DFT results

SiC [P63mc], interstitial B at the Si core of the basal 90° Shockley partial, 4H polytype, Burgers vector 1/3⟨1-100⟩, line along ⟨11-20⟩, glide plane (0001), core structure: glide set, with the single-period reconstruction, one defect per 12.3 Å of line | r2SCAN | dNN(B) at the dislocation core, q = +1 1.47 Å | Löwdin charge on B at the dislocation core in charge state +1 -0.47 e | distance of the lowest-energy site from the dislocation core centre, charge state +1 0.8 Å | excess Voronoi volume, in the undecorated dislocation core, of the lowest-energy site for defect charge +1 7.2 %
AsGa [F-43m, no. 216], B_Ga at the Ga core of the 30° Shockley partial dislocation, Burgers vector 1/6⟨112⟩, line along ⟨110⟩, glide plane (111), core structure: glide set, with its core atoms paired along the line, one defect per 16.0 Å of line | r2SCAN | dNN(B) at the dislocation core, q = 0 2.12 Å | Löwdin charge on B at the dislocation core in charge state 0 -0.40 e | distance of the lowest-energy site from the dislocation core centre, charge state 0 4.1 Å | excess Voronoi volume, in the undecorated dislocation core, of the lowest-energy site for defect charge 0 -4.7 %
C [Fd-3m, no. 227], C-site B at a full 60° dislocation, Burgers vector 1/2⟨110⟩, line along ⟨110⟩, glide plane (111), core structure: glide set, with a 5/7 ring and its core atoms paired along the line, one defect per 10.1 Å of line | r2SCAN | dNN(B) at the dislocation core, q = -1 1.58 Å | Löwdin charge on B at the dislocation core in charge state -1 0.00 e | distance of the lowest-energy site from the dislocation core centre, charge state -1 1.7 Å | excess Voronoi volume, in the undecorated dislocation core, of the lowest-energy site for defect charge -1 23.7 %